Simulation summary

formula; symmetry; system; theory; result
Ba6As3P; Cm; -; HSE; computed energy band gap 0.71 eV
WMoSi3C5; R3m; -; MN15-L; density of states within about 0.2 eV of the Fermi energy 0.298 states/eV per atom
orthorhombic Ba3Sr3Zn2CdGa3; Imm2; -; r²SCAN; "volumetric mass density 4.841 g/cm3; mean distance to the closest neighbouring atom 3.451 Å; unit cell dimension a 5.670 Å; length of lattice vector b 16.98 Å; c 8.034 Å; ⟨d_NN⟩ (Ga site, 8-fold coordination) 3.473 Å"
monoclinic Mg2GeSiO6; Cc; uniaxial strain ∥ [001]: +1.2%; PBE0@PBE; computed energy band gap 6.08 eV